First-principles data

- Zr2Ti2SiGe in No. 74: r²SCAN mean separation ⟨d⟩ between germanium and its 9 closest neighbors 2.760 Å